Computed values

We ran binary-encounter-Bethe (BEB) theory on Hartree-Fock orbitals with an ωB97M-V threshold on gaseous AuCl(C2H4) (name: chloro(ethylene)gold) (remark: not checked against measurements; Hartree-Fock's electronic state may differ from DFT's) and found that its 70 eV total electron ionisation (EI) cross-section is 14.0 Å², its 100 eV total electron ionisation (EI) cross-section is 13.7 Å², its 200 eV total electron ionisation (EI) cross-section is 11.0 Å², its 500 eV total electron ionisation (EI) cross-section is 6.51 Å² and its 1000 eV total electron ionisation (EI) cross-section is 3.97 Å².
We ran binary-encounter-Bethe (BEB) theory on Hartree-Fock orbitals with an ωB97M-V threshold on gaseous Ta(SH)5 (name: pentakis(sulfanyl)tantalum) (remark: not checked against measurements; Hartree-Fock's electronic state may differ from DFT's) and found that its 70 eV total electron ionisation (EI) cross-section is 23.0 Å², its 100 eV total electron ionisation (EI) cross-section is 21.7 Å², its 200 eV total electron ionisation (EI) cross-section is 16.4 Å², its 500 eV total electron ionisation (EI) cross-section is 9.25 Å² and its 1000 eV total electron ionisation (EI) cross-section is 5.52 Å².
We ran binary-encounter-Bethe (BEB) theory on Hartree-Fock orbitals with an ωB97M-V threshold on gaseous WCl3(OH) (name: trichloro(hydroxo)tungsten) (remark: not checked against measurements; Hartree-Fock's electronic state may differ from DFT's) and found that its 70 eV total electron ionisation (EI) cross-section is 14.7 Å², its 100 eV total electron ionisation (EI) cross-section is 14.4 Å², its 200 eV total electron ionisation (EI) cross-section is 11.5 Å², its 500 eV total electron ionisation (EI) cross-section is 6.78 Å² and its 1000 eV total electron ionisation (EI) cross-section is 4.12 Å².
When gaseous Ni(CO)3 (name: tricarbonylnickel) is calculated with binary-encounter-Bethe (BEB) theory on Hartree-Fock orbitals with an ωB97M-V threshold (remark: not checked against measurements; its ionization threshold is unsure; Hartree-Fock's electronic state may differ from DFT's), the 70 eV total electron ionisation (EI) cross-section is 10.3 Å², the 100 eV total electron ionisation (EI) cross-section is 10.9 Å², the 200 eV total electron ionisation (EI) cross-section is 10.0 Å², the 500 eV total electron ionisation (EI) cross-section is 6.73 Å² and the 1000 eV total electron ionisation (EI) cross-section is 4.34 Å².
When gaseous IrCl(PF3) (name: chloro(trifluorophosphine)iridium) is calculated with binary-encounter-Bethe (BEB) theory on Hartree-Fock orbitals with an ωB97M-V threshold (remark: not checked against measurements; its ionization threshold is unsure; Hartree-Fock's electronic state may differ from DFT's), the 70 eV total electron ionisation (EI) cross-section is 13.1 Å², the 100 eV total electron ionisation (EI) cross-section is 13.2 Å², the 200 eV total electron ionisation (EI) cross-section is 11.2 Å², the 500 eV total electron ionisation (EI) cross-section is 6.95 Å² and the 1000 eV total electron ionisation (EI) cross-section is 4.32 Å².
We ran binary-encounter-Bethe (BEB) theory on Hartree-Fock orbitals with an ωB97M-V threshold on gaseous PI3 (name: phosphorus triiodide) (remark: not checked against measurements) and found that its 70 eV total electron ionisation (EI) cross-section is 18.4 Å², its 100 eV total electron ionisation (EI) cross-section is 16.8 Å², its 200 eV total electron ionisation (EI) cross-section is 12.1 Å², its 500 eV total electron ionisation (EI) cross-section is 6.59 Å² and its 1000 eV total electron ionisation (EI) cross-section is 3.87 Å².
We ran binary-encounter-Bethe (BEB) theory on Hartree-Fock orbitals with an ωB97M-V threshold on gaseous RhCl2Br (name: bromodichlororhodium) (remark: not checked against measurements; Hartree-Fock's electronic state may differ from DFT's; a ground state's spin is unsure) and found that its 70 eV total electron ionisation (EI) cross-section is 14.6 Å², its 100 eV total electron ionisation (EI) cross-section is 14.1 Å², its 200 eV total electron ionisation (EI) cross-section is 11.1 Å², its 500 eV total electron ionisation (EI) cross-section is 6.53 Å² and its 1000 eV total electron ionisation (EI) cross-section is 3.96 Å².
We ran binary-encounter-Bethe (BEB) theory on Hartree-Fock orbitals with an ωB97M-V threshold on gaseous LaOF (name: fluorooxolanthanum) (remark: not checked against measurements; Hartree-Fock's electronic state may differ from DFT's) and found that its 70 eV total electron ionisation (EI) cross-section is 8.04 Å², its 100 eV total electron ionisation (EI) cross-section is 8.10 Å², its 200 eV total electron ionisation (EI) cross-section is 6.80 Å², its 500 eV total electron ionisation (EI) cross-section is 4.19 Å² and its 1000 eV total electron ionisation (EI) cross-section is 2.58 Å².
When gaseous MoOCl(OMe) (name: chloro(methoxo)oxomolybdenum) is calculated with binary-encounter-Bethe (BEB) theory on Hartree-Fock orbitals with an ωB97M-V threshold (remark: not checked against measurements; Hartree-Fock's electronic state may differ from DFT's), the 70 eV total electron ionisation (EI) cross-section is 12.3 Å², the 100 eV total electron ionisation (EI) cross-section is 12.3 Å², the 200 eV total electron ionisation (EI) cross-section is 10.2 Å², the 500 eV total electron ionisation (EI) cross-section is 6.17 Å² and the 1000 eV total electron ionisation (EI) cross-section is 3.79 Å².
When gaseous Ru(OAc)3 (name: tris(acetato)ruthenium) is calculated with binary-encounter-Bethe (BEB) theory on Hartree-Fock orbitals with an ωB97M-V threshold (remark: not checked against measurements; its ionization threshold is unsure; Hartree-Fock's electronic state may differ from DFT's), the 70 eV total electron ionisation (EI) cross-section is 23.8 Å², the 100 eV total electron ionisation (EI) cross-section is 24.4 Å², the 200 eV total electron ionisation (EI) cross-section is 20.9 Å², the 500 eV total electron ionisation (EI) cross-section is 13.0 Å² and the 1000 eV total electron ionisation (EI) cross-section is 8.07 Å².
We ran binary-encounter-Bethe (BEB) theory on Hartree-Fock orbitals with an ωB97M-V threshold on gaseous ZnEt(OSiMe3) (name: ethyl(trimethylsiloxo)zinc) (remark: not checked against measurements) and found that its 70 eV total electron ionisation (EI) cross-section is 21.0 Å², its 100 eV total electron ionisation (EI) cross-section is 20.7 Å², its 200 eV total electron ionisation (EI) cross-section is 16.8 Å², its 500 eV total electron ionisation (EI) cross-section is 10.2 Å² and its 1000 eV total electron ionisation (EI) cross-section is 6.29 Å².
When gaseous Bi(SH)3 (name: tris(sulfanyl)bismuth) is calculated with binary-encounter-Bethe (BEB) theory on Hartree-Fock orbitals with an ωB97M-V threshold (remark: not checked against measurements), the 70 eV total electron ionisation (EI) cross-section is 16.4 Å², the 100 eV total electron ionisation (EI) cross-section is 15.2 Å², the 200 eV total electron ionisation (EI) cross-section is 11.2 Å², the 500 eV total electron ionisation (EI) cross-section is 6.17 Å² and the 1000 eV total electron ionisation (EI) cross-section is 3.64 Å².
When gaseous Pt(O2CH) (name: (formato)platinum) is calculated with binary-encounter-Bethe (BEB) theory on Hartree-Fock orbitals with an ωB97M-V threshold (remark: not checked against measurements; its ionization threshold is unsure; Hartree-Fock's electronic state may differ from DFT's), the 70 eV total electron ionisation (EI) cross-section is 10.7 Å², the 100 eV total electron ionisation (EI) cross-section is 10.7 Å², the 200 eV total electron ionisation (EI) cross-section is 9.07 Å², the 500 eV total electron ionisation (EI) cross-section is 5.62 Å² and the 1000 eV total electron ionisation (EI) cross-section is 3.48 Å².
When gaseous Os(OH) (name: hydroxoosmium) is calculated with binary-encounter-Bethe (BEB) theory on Hartree-Fock orbitals with an ωB97M-V threshold (remark: not checked against measurements; its ionization threshold is unsure; Hartree-Fock's electronic state may differ from DFT's), the 70 eV total electron ionisation (EI) cross-section is 7.49 Å², the 100 eV total electron ionisation (EI) cross-section is 7.32 Å², the 200 eV total electron ionisation (EI) cross-section is 5.94 Å², the 500 eV total electron ionisation (EI) cross-section is 3.59 Å² and the 1000 eV total electron ionisation (EI) cross-section is 2.20 Å².
We ran binary-encounter-Bethe (BEB) theory on Hartree-Fock orbitals with an ωB97M-V threshold on gaseous PMe2(iPr) (name: isopropyldimethylphosphine) (remark: not checked against measurements) and found that its 70 eV total electron ionisation (EI) cross-section is 17.6 Å², its 100 eV total electron ionisation (EI) cross-section is 17.0 Å², its 200 eV total electron ionisation (EI) cross-section is 13.2 Å², its 500 eV total electron ionisation (EI) cross-section is 7.60 Å² and its 1000 eV total electron ionisation (EI) cross-section is 4.57 Å².
When gaseous ZrCp2Me2 (name: bis(cyclopentadienyl)dimethylzirconium) is calculated with binary-encounter-Bethe (BEB) theory on Hartree-Fock orbitals with an ωB97M-V threshold (remark: not checked against measurements; Hartree-Fock's electronic state may differ from DFT's), the 70 eV total electron ionisation (EI) cross-section is 31.8 Å², the 100 eV total electron ionisation (EI) cross-section is 30.8 Å², the 200 eV total electron ionisation (EI) cross-section is 24.3 Å², the 500 eV total electron ionisation (EI) cross-section is 14.2 Å² and the 1000 eV total electron ionisation (EI) cross-section is 8.59 Å².
We ran binary-encounter-Bethe (BEB) theory on Hartree-Fock orbitals with an ωB97M-V threshold on gaseous CS2 (name: carbon disulfide) (remark: not checked against measurements) and found that its 70 eV total electron ionisation (EI) cross-section is 8.37 Å², its 100 eV total electron ionisation (EI) cross-section is 7.89 Å², its 200 eV total electron ionisation (EI) cross-section is 5.97 Å², its 500 eV total electron ionisation (EI) cross-section is 3.38 Å² and its 1000 eV total electron ionisation (EI) cross-section is 2.01 Å².
We ran binary-encounter-Bethe (BEB) theory on Hartree-Fock orbitals with an ωB97M-V threshold on gaseous RhI(CO)2 (name: dicarbonyliodorhodium) (remark: not checked against measurements; Hartree-Fock's electronic state may differ from DFT's) and found that its 70 eV total electron ionisation (EI) cross-section is 14.8 Å², its 100 eV total electron ionisation (EI) cross-section is 14.5 Å², its 200 eV total electron ionisation (EI) cross-section is 11.7 Å², its 500 eV total electron ionisation (EI) cross-section is 7.06 Å² and its 1000 eV total electron ionisation (EI) cross-section is 4.33 Å².
When gaseous SiF2(OMe) (name: difluoro(methoxo)silicon) is calculated with binary-encounter-Bethe (BEB) theory on Hartree-Fock orbitals with an ωB97M-V threshold (remark: not checked against measurements), the 70 eV total electron ionisation (EI) cross-section is 7.79 Å², the 100 eV total electron ionisation (EI) cross-section is 8.09 Å², the 200 eV total electron ionisation (EI) cross-section is 7.06 Å², the 500 eV total electron ionisation (EI) cross-section is 4.47 Å² and the 1000 eV total electron ionisation (EI) cross-section is 2.80 Å².
We ran binary-encounter-Bethe (BEB) theory on Hartree-Fock orbitals with an ωB97M-V threshold on gaseous TeS2 (name: tellurium disulfide) (remark: not checked against measurements) and found that its 70 eV total electron ionisation (EI) cross-section is 11.8 Å², its 100 eV total electron ionisation (EI) cross-section is 10.8 Å², its 200 eV total electron ionisation (EI) cross-section is 7.93 Å², its 500 eV total electron ionisation (EI) cross-section is 4.37 Å² and its 1000 eV total electron ionisation (EI) cross-section is 2.58 Å².
When gaseous MoF3 (name: molybdenum trifluoride) is calculated with binary-encounter-Bethe (BEB) theory on Hartree-Fock orbitals with an ωB97M-V threshold (remark: not checked against measurements; Hartree-Fock's electronic state may differ from DFT's), the 70 eV total electron ionisation (EI) cross-section is 6.26 Å², the 100 eV total electron ionisation (EI) cross-section is 6.72 Å², the 200 eV total electron ionisation (EI) cross-section is 6.19 Å², the 500 eV total electron ionisation (EI) cross-section is 4.10 Å² and the 1000 eV total electron ionisation (EI) cross-section is 2.61 Å².
We ran binary-encounter-Bethe (BEB) theory on Hartree-Fock orbitals with an ωB97M-V threshold on gaseous SnCl(NH2)2 (name: diamidochlorotin) (remark: not checked against measurements) and found that its 70 eV total electron ionisation (EI) cross-section is 11.9 Å², its 100 eV total electron ionisation (EI) cross-section is 11.4 Å², its 200 eV total electron ionisation (EI) cross-section is 8.91 Å², its 500 eV total electron ionisation (EI) cross-section is 5.14 Å² and its 1000 eV total electron ionisation (EI) cross-section is 3.09 Å².
When gaseous TaOI2 (name: diiodooxotantalum) is calculated with binary-encounter-Bethe (BEB) theory on Hartree-Fock orbitals with an ωB97M-V threshold (remark: not checked against measurements; Hartree-Fock's electronic state may differ from DFT's), the 70 eV total electron ionisation (EI) cross-section is 14.9 Å², the 100 eV total electron ionisation (EI) cross-section is 14.0 Å², the 200 eV total electron ionisation (EI) cross-section is 10.7 Å², the 500 eV total electron ionisation (EI) cross-section is 6.09 Å² and the 1000 eV total electron ionisation (EI) cross-section is 3.66 Å².
When gaseous WCl5(NHMe2) (name: pentachloro(dimethylamine)tungsten) is calculated with binary-encounter-Bethe (BEB) theory on Hartree-Fock orbitals with an ωB97M-V threshold (remark: not checked against measurements; its ionization threshold is unsure; Hartree-Fock's electronic state may differ from DFT's), the 70 eV total electron ionisation (EI) cross-section is 26.4 Å², the 100 eV total electron ionisation (EI) cross-section is 25.7 Å², the 200 eV total electron ionisation (EI) cross-section is 20.3 Å², the 500 eV total electron ionisation (EI) cross-section is 11.8 Å² and the 1000 eV total electron ionisation (EI) cross-section is 7.16 Å².